{"compound": "CH2C(O)CHCC adsorbed on Al/Ru-terminated RuAl(110)", "method": "rev-vdW-DF2", "C-O bond length within the adsorbate [Å]": 1.37}